Al on Hf's site next to Al on Hf's site in HfO2 (Pca21) was studied in DFT-HSE06 (remark: the host may rearrange around Al_Hf–Al_Hf(0)), where its binding energy (positive if they attract) (between neutral defects) equals 1.43 eV.